Simulation summary

With DFT-PBE, we obtain for Bi₃SbPO₄Cl [Cm] (ε_biax = -1.2% in the (001) plane) a longest distance from Bi to its first shell of neighbours of 2.363 Å and a strain normal to the (001) plane of 0.799 %. Calculations on Ge2Bi2Te5 [Cm] (+0.75% uniaxial strain along [100]) with DFT-r2SCAN yield a longest distance from Bi to its first shell of neighbours of 3.448 Å. With DFT-PBEsol, we obtain for Bi4PO4I [C2/m] (-1% biaxial strain in the (010) plane) a longest distance from Bi to its first shell of neighbours of 2.410 Å and a strain normal to the (010) plane of 0.662 %. With DFT-r2SCAN, we obtain for LiBiI₄ [Imma] (ε_biax = +0.5% in the (001) plane) a longest distance from Bi to its first shell of neighbours of 3.125 Å and a strain normal to the (001) plane of -0.484 %. With DFT-r2SCAN, we obtain for Sr₂ZnBi₂ [Ibam] a longest distance from Bi to its first shell of neighbours of 2.830 Å. Calculations on bismuth-IV (ε_biax = -0.5% in the (100) plane) with DFT-PBEsol yield a longest distance from Bi to its first shell of neighbours of 3.721 Å and a strain normal to the (100) plane of 0.567 %. Calculations on CaBiI [Fmmm] (at p = 6 GPa) with DFT-PBE yield a longest distance from Bi to its first shell of neighbours of 3.088 Å and a change in volume of -14.84 %. Calculations on BiSbS₂I₂ [Pmn2₁] (uniaxial strain ε = +1% along [100]) with PBE+D3(BJ) yield a longest distance from Bi to its first shell of neighbours of 2.775 Å and a mean transverse strain of -0.380 %. With DFT-PBE, we obtain for AgInBi₂ [Immm] (ε_biax = +2% in the (001) plane) a longest distance from Bi to its first shell of neighbours of 3.611 Å and a strain normal to the (001) plane of -2.773 %. Calculations on CuBiSe₂ [Pmmn] (ε_biax = +0.8% in the (010) plane) with PBE+D3(BJ) yield a longest distance from Bi to its first shell of neighbours of 3.059 Å. With DFT-PBEsol, we obtain for BiPd [Cmc21] a longest distance from Bi to its first shell of neighbours of 3.275 Å. With PBE+D3(BJ), we obtain for BiSb₃S₂Te₄ [Cm] (uniaxial strain ε = +1.6% along [100]) a longest distance from Bi to its first shell of neighbours of 3.216 Å and a mean transverse strain of -0.394 %. Calculations on K₂AgBi [Cmcm] (uniaxial strain ε = +0.75% along [100]) with DFT-PBE yield a longest distance from Bi to its first shell of neighbours of 2.820 Å and a mean transverse strain of -0.105 %. Calculations on Ga₆SbBi₅ [Cm] (uniaxial strain ε = -3% along [010]) with DFT-PBEsol yield a longest distance from Bi to its first shell of neighbours of 2.744 Å and a mean transverse strain of 0.835 %. With PBE+D3(BJ), we obtain for demicheleite-(Br) (bismuth sulfobromide) [Pnma] a longest distance from Bi to its first shell of neighbours of 3.046 Å.